formula  symmetry  theory  VRH shear modulus G [GPa]  VRH Young's modulus [GPa]  maximum zone-centre vibrational frequency of the computational cell [cm-1]  formation energy referenced to the Cm phases of In6Se5S and In6Te5S [meV per atom]  Poisson's ratio (Hill)
In6Te2Se3S  Cm  SevenNet-l3i5+D3(BJ) (machine-learned potential)  11.26  29.17  226.9  6.372  0.296